ωB97M-V//r²SCAN+rVV10 with a CCSD(T) cluster correction predicts that the reaction Si2H5* → SiH* + SiH4(g) (elimination from an adsorbed fragment; the group's SiH3 leaves with one of its own H atoms) at two bonded surface atoms (Si-Si2H5 and Si-H) on Si(110) with H termination away from the reaction site (1.25 nm² cell) (remark: not checked against measurements; no saddle was found) has an activation energy of 2.28 eV. RPBE//r²SCAN+rVV10 gives the etch step (*CH2)SiF2(CH3) + HF(g) + NH3(g) → *CH3 + NH3(g) + SiF3(CH3)(g) (HF breaking the last Si-C back bond, with NH3 as the proton's relay) on hydroxylated (101) face of α-cristobalite (SiO₂) bearing 4.9 Q³ silanols per nm² (1.63 nm² cell) (remark: r2SCAN+rVV10 missed its lab check on barriers; a higher saddle may lie on the way; a lower adsorbed state, with the proton already passed, may exist; the saddle covers only a later part of the step) an intrinsic activation barrier (referenced to the adsorbed reactants) of 1.88 eV.